According to GGA-PBE, a neutral Se vacancy in Mn2SeTe (Cm) (32-atom cell, from the pure elements) has a defect formation energy of 3.9 eV.
At the GGA-PBE level, a neutral As-on-Ga antisite (AsGa) in CuAu-I Al0.5Ga0.5As (32-atom cell, from the pure elements) shows a defect formation energy of 1.9 eV.